Computed values

Mg5Zn3O8 in P3m1, trigonal, V_Mg^0 (site 2 of 5), supercell size: 48 atoms
functional: PBEsol
remark: doubtful: the moment doesn't fit the electron count, so bands are partly filled on this k-mesh
net spin magnetic moment per cell: 1.005 Bohr magnetons
highest spin moment of any atom: 0.060 Bohr magnetons

Nb4NiInC2 in P-6m2, hexagonal, Fe_Ni, substitution level 1/4
functional: r²SCAN
remark: doubtful
net spin magnetic moment per cell: 1.736 Bohr magnetons

LiPbBr3 in P21/m, monoclinic, Cu_Pb, substitution level 1/6
functional: r²SCAN
net spin magnetic moment per cell: 1 Bohr magnetons
highest spin moment of any atom: 0.513 Bohr magnetons

M-type GdTaO4 in C2/c, Ir substituting for Ta, 1 in 4
functional: r2SCAN-L
remark: doubtful: the run may have ended in a false, metastable or unconverged electronic or spin state
net spin magnetic moment per cell: 28 Bohr magnetons

Cs2ScCl5 in P4/mmm, tetragonal, Hf_Sc, substitution level 1/4
functional: r²SCAN
net spin magnetic moment per cell: 0.999 Bohr magnetons
highest spin moment of any atom: 0.369 Bohr magnetons

BiTaO4 in Pnc2, Sn substituting for Bi, 1 in 4
functional: r²SCAN
net spin magnetic moment per cell: 1 Bohr magnetons
highest spin moment of any atom: 0.209 Bohr magnetons

MoOBr4 in I4, tetragonal, V_O^0, supercell size: 30 atoms
functional: r2SCAN+rVV10
net spin magnetic moment per cell: 2 Bohr magnetons
highest spin moment of any atom: 0.682 Bohr magnetons

Sn7Ge9 in P3m1, neutral Ge vacancy (site 9 of 9), 48-atom cell
functional: PBEsol
remark: doubtful
net spin magnetic moment per cell: 0.168 Bohr magnetons
highest spin moment of any atom: 0.016 Bohr magnetons

Cs2Se2O5 in P1, triclinic, Sb_Se (6-fold site), substitution level 1/6
functional: LDA
net spin magnetic moment per cell: 1 Bohr magnetons
highest spin moment of any atom: 0.244 Bohr magnetons

wurtz-stannite Ag2CdGeS4, W_Ag, substitution level 1/8
functional: rev-vdW-DF2
net spin magnetic moment per cell: 0.926 Bohr magnetons
highest spin moment of any atom: 0.565 Bohr magnetons

In3GaSe2S2 in P3m1, trigonal, V_In^0 (site 2 of 6), supercell size: 48 atoms
functional: r2SCAN+D3(BJ)
remark: doubtful: the moment doesn't fit the electron count, so bands are partly filled on this k-mesh
net spin magnetic moment per cell: 0.783 Bohr magnetons
highest spin moment of any atom: 0.172 Bohr magnetons

Mg3Zn4O7 in Imm2, orthorhombic, V_Zn^0 (site 1 of 2), supercell size: 28 atoms
functional: MS1
net spin magnetic moment per cell: 2 Bohr magnetons
highest spin moment of any atom: 0.386 Bohr magnetons

TaNb2MoS8 in P-6m2, hexagonal, Sc_Ta, substitution level 1/4
functional: rVV10
remark: doubtful
net spin magnetic moment per cell: 2.929 Bohr magnetons

Ag3InTiSe4 in P-43m, cubic, Ag_Ti^0, supercell size: 36 atoms
functional: LDA
net spin magnetic moment per cell: 2.912 Bohr magnetons
highest spin moment of any atom: 0.249 Bohr magnetons

rhodium(III) oxide(II), P_O (site 1 of 2), substitution level 1/24
functional: r²SCAN
net spin magnetic moment per cell: 1 Bohr magnetons
highest spin moment of any atom: 0.131 Bohr magnetons

BiTeO4 in C2, Sn substituting for Bi (site 3 of 3), 1 in 4
functional: PBEsol
net spin magnetic moment per cell: 1 Bohr magnetons
highest spin moment of any atom: 0.162 Bohr magnetons

Cs2NaVF6 in R-3m, rhombohedral, Pb_V (site 1 of 2), substitution level 1/4
functional: PBEsol
net spin magnetic moment per cell: 5 Bohr magnetons
highest spin moment of any atom: 1.497 Bohr magnetons

chalcopyrite silver aluminum telluride, As_Te, substitution level 1/16
functional: r²SCAN
net spin magnetic moment per cell: 0.966 Bohr magnetons
highest spin moment of any atom: 0.221 Bohr magnetons

Rb3RhH6 in Fm-3m, cubic, Ba_Rb (6-fold site), substitution level 1/12
functional: LDA
remark: doubtful
net spin magnetic moment per cell: 0.000 Bohr magnetons
highest spin moment of any atom: 0.000 Bohr magnetons

hexagonal germanium dioxide, Ni_Ge, 16.7% Ni-doped
functional: PBEsol+U
net spin magnetic moment per cell: 4 Bohr magnetons
highest spin moment of any atom: 2.119 Bohr magnetons

cubic CsVF3, v_Cs^0, supercell size: 40 atoms
functional: PBEsol
remark: doubtful
net spin magnetic moment per cell: 0.001 Bohr magnetons
highest spin moment of any atom: 2.277 Bohr magnetons

iron pyroborate in P-1, triclinic, V_O^0 (site 5 of 5), supercell size: 36 atoms
functional: HISS
net spin magnetic moment per cell: 32 Bohr magnetons
highest spin moment of any atom: 3.601 Bohr magnetons

MgSnAt4, V_At^0 (next to 1 Mg and 2 Sn) in a sheet, supercell size: 36 atoms
functional: rMS-RPBEl
net spin magnetic moment per cell: 1 Bohr magnetons
highest spin moment of any atom: 0.197 Bohr magnetons

ramsdellite titanium dioxide, In_Ti, substitution level 1/8
functional: AM05
remark: doubtful
net spin magnetic moment per cell: 0.344 Bohr magnetons
highest spin moment of any atom: 0.064 Bohr magnetons